First-principles data

With DFT (PBEsol), we obtain for the (100) surface of TiV2Mn in Immm (8.8 Å film) a workfunction of 3.7 eV.